DFT results

bixbyite In2O3, H-Al pair (H(i)–Al(In)), charge +1, on the In site with 6 O at 2.18 Å, atom: O with 1 H at 0.98 Å, 1 Al at 2.05 Å, 3 In at 2.29 to 2.62 Å and 1 O at 2.59 Å, 1.0 Å from the defect; PBEsol ΔSCF on r2SCAN geometries (remark: such values missed their lab check); core-level O 1s binding-energy shift (relative to the perfect crystal): 1.98 eV
amorphous In-Zn oxide (In:Zn = 2:1), O atom (of those within 4 Å) whose 1s level changes most at an O vacancy (charge +2); r2SCAN ΔSCF (remark: not checked against measurements; a learned potential made the glass; without the cell's charged background, about 0.2 eV higher per unit of positive charge; some sites include a lasting rearrangement of the glass); core-level O 1s binding-energy shift (relative to its element's mean in the defect-free film, mean over 8 sites): 0.39 eV; core-level O 1s binding-energy shift (relative to its element's mean in the defect-free film, lowest of 8 sites): 0.04 eV; core-level O 1s binding-energy shift (relative to its element's mean in the defect-free film, highest of 8 sites): 1.03 eV; core-level O 1s binding-energy shift (relative to its element's mean in the defect-free film, mean over the 3 sites where it's bonded to 3 In and 1 Zn): 0.31 eV; core-level O 1s binding-energy shift (relative to its element's mean in the defect-free film, mean over the 3 sites where it's bonded to 4 In): 0.61 eV